First-principles data

## interface between Bi3Ti and a-Al2O3
r2SCAN results
remark: a learned potential made the glass; this method failed a lab check: effective work function on HfO₂
effective work function: 4.241 eV